[HSE06-D3(BJ)//r2SCAN+rVV10] 2×1 reconstruction of the clean Si(001) surface, reaction Sb (second layer) + Si (top layer) → Sb (top layer) + Si (second layer) (direct exchange between the top two layers; the two bonded atoms swap places directly, with no adatom or vacancy to help), surface cell area 2.36 nm² (remark: not checked against measurements; a bare dimer is flat rather than buckled in some state; its electronic state is in doubt): Ea = 1.01 eV, reverse activation energy = 2.16 eV
[r2SCAN+rVV10] a-SiO2 with an OH site density of 4.1 sites/nm², reaction O-H* + CCTBA → O-Co2(CO)6(C6H10·H)* (CCTBA = dicobalt hexacarbonyl tert-butylacetylene), 1.45 nm² surface unit cell (remark: one patch of a glass that a learned potential made; the reference surface relaxed to a lower form; the slab has a lower form): length of the new H-C bond in the product = 1.08 Å, length of the new Co-O bond in the product = 2.03 Å
[rev-vdW-DF2] Ru(cyclo[CH2CHCHCHCHCH])(C6H6) adsorbed on Ru(0001) (remark: this method missed its lab check): ΔEf (vs. Ru(s), CH4(g), H2(g)) = 10.08 eV
[transition-state theory on optB88-vdW//r2SCAN+rVV10] TiN(111) + 1 ML O (next-layer N sites) + 1/3 ML H (on O), reaction O-H* + MoF6 → O-MoF5* + HF, 0.93 nm² supercell, gas pressure 10 Pa (remark: r2SCAN+rVV10 missed its lab check on sticking probabilities; includes a rearrangement of the surface): base-10 logarithm of the per-site net rate in s⁻¹ at 150 °C, assuming no competing reactions = -1.7, base-10 logarithm of the per-site net rate in s⁻¹ at 250 °C, assuming no competing reactions = 0.8, base-10 logarithm of the per-site net rate in s⁻¹ at 350 °C, assuming no competing reactions = 2.5, base-10 logarithm of the per-site net rate in s⁻¹ at 450 °C, assuming no competing reactions = 3.4
[r2SCAN+rVV10] hydroxylated m-HfO2(-111) slab with 2.3 singly coordinated and 2.3 bridge-bonded OH groups per nm² of surface, C atom (bonded to 3 H, N and Hf) of intact adsorbed Hf(NEtMe)4, adsorbed at an areal density of 0.76/nm²: minimum C–H bond length = 1.09 Å, maximum bond distance r_max(C–H) = 1.10 Å, carbon–nitrogen bond length = 1.48 Å, carbon–hafnium bond length = 2.65 Å, height above the topmost non-hydrogen atom of the adsorbate-free surface = 1.0 Å
[optB88-vdW//rev-vdW-DF2] SiHF3 adsorbed on Ir(211) (remark: the same calculation in rev-vdW-DF2 missed its lab check on binding energies): adsorption free energy in the harmonic approximation at 200 °C and 10 Pa = 0.75 eV, adsorption free energy in the harmonic approximation at 300 °C and 10 Pa = 0.96 eV, adsorption free energy in the harmonic approximation at 400 °C and 10 Pa = 1.17 eV
[HSE06 on r2SCAN geometries] 4H-SiC (P63mc) with Al on 1.56% of the Si sites (7.6×10²⁰ cm⁻³), periodic array of neutral dopants, site beside 4 C (hexagonal), at the undoped r2SCAN lattice, site symmetry 3m, no spin-orbit coupling (remark: this method missed its lab check; another form is close in energy, and other methods may prefer it): hole optical mass = 1.08 m₀, unscreened plasma frequency = 0.982 eV
[B2GP-PLYP-D3(BJ)//ωB97X-D3(BJ)] gas-phase reaction e + Hf(O)H2 → HfH2 + O⁺ + 2e (remark: not checked against measurements): thermochemical onset at 0 K = 21.70 eV
[rev-vdW-DF2//r2SCAN+rVV10] LaCl3(10-10), reaction La(PMe3)* + 3 Cl* → La vacancy + LaCl3(PMe3)(g) at a top La atom (originally bonded to 8 Cl), 1.96 nm² cell (remark: not checked against measurements): E_des of the etch product = 4.51 eV
[RPBE//r2SCAN+rVV10] GaP(110) clean surface, reaction Al (adatom) + Ga (top layer) → Al (top layer) + Ga (adatom) (an adatom's exchange into the top layer), surface cell area 1.25 nm² (remark: not checked against measurements): reaction energy, E(products) − E(reactants) = -0.76 eV
[PBEsol on HSE06 geometries] bixbyite In2O3 (Ia-3), Ni on In's site, charge 0, spin 1/2, on the In site with 6 O at a mean 2.18 Å, about Ci symmetry, nucleus: O with 1 Ni at 1.96 Å and 3 In at 2.19 to 2.25 Å, 1.96 Å from the atom with the most spin, mean of 2 alike: isotropic hyperfine parameter a for ¹⁷O = -7.38 MHz, anisotropic ¹⁷O hyperfine coupling constant b (A∥ = a + 2b) = -1.32 MHz, ¹⁷O CQ = -4.45 MHz, atomic spin population (Voronoi partitioning) = 0.002 electrons
[LAK on r2SCAN geometries] amorphous In-Ga-Zn oxide (In:Ga:Zn = 2:2:1), O atom (bonded to 2 In and 2 Zn; 3.75 Å from the defect) at interstitial H (charge +1; as a hydroxyl; nearest metals Ga at 2.3 Å, Ga at 2.3 Å, Zn at 2.4 Å, Zn at 2.5 Å and In at 2.6 Å) (remark: such values missed their lab check; a learned potential made the glass; includes a lasting rearrangement of the glass): ¹⁷O quadrupole coupling constant (C_Q) = 3.54 MHz
[optB88-vdW on rev-vdW-DF2 geometries] bare Cu(111), ordered monolayer of the amine C10H6F17N (R-NH2 → RNH2*, R = 1H,1H,2H,2H-perfluorodecyl), 3.64 molecules per nm², 2 per cell (remark: this kind of calculation missed its lab check; such changes were mostly too negative; noisy by about 0.05 eV): work function difference (coated minus uncoated) = -1.34 eV
[r²SCAN] nickel monoaluminide (Pm-3m), fully relaxed (123)[11-1] shear deformation: d_min(Ni–Ni) at peak stress (neighbor pairs of the unstrained lattice) = 2.58 Å, d_max(Ni–Ni) at peak stress over the neighbour pairs of the undeformed lattice = 3.42 Å, d_min(Al–Al) at peak stress (neighbor pairs of the unstrained lattice) = 2.58 Å, d_max(Al–Al) at peak stress over the neighbour pairs of the undeformed lattice = 3.42 Å, shortest Ni–Al bond length at peak stress among bonds present in the unstrained crystal = 2.48 Å, maximum Ni–Al bond length at peak stress (bonds as defined in the unstrained crystal) = 2.70 Å
[RPBE-D3//r2SCAN+rVV10] atomic Cl adsorbed on Si(111), with one OH on each top Si atom, coverage 0.87 per nm² (remark: not checked against measurements; a self-trapped state could be lower; the gap nearly closes, so it's sensitive to the cell and method; an idealized termination): ΔE_ads (negative means binding) = -2.23 eV, E_ads (vs. ½ Cl2) = -0.93 eV
[rev-vdW-DF2] BC adsorbed on Si-terminated tetragonal MoSi2(112) (remark: this method missed its lab check): E_f [BH3(g)/CH4(g)/H2(g) reference] = 0.86 eV